formula & space group & system & method & DOS within ~0.4 eV of E$_F$ [states/eV per atom] \\
\hline
YPd2Sb & P63/mmc & neutral Sb vacancy, 32-atom cell & DFT-r2SCAN & 0.537 \\
tetragonal Mo$_4$Cr$_5$ & I4/mmm, #139 & neutral Cr vacancy (V$_{Cr}$) (8-fold site), 27-atom cell & DFT-PBEsol & 0.786 \\
cubic cobalt mononitride & F-43m, #216 & - & rSCAN & 0.716 \\
cubic Pd$_3$In & Pm-3m, #221 & W substitutional on In (W$_{In}$), 1 in 8 & BEEF-vdW & 0.574 \\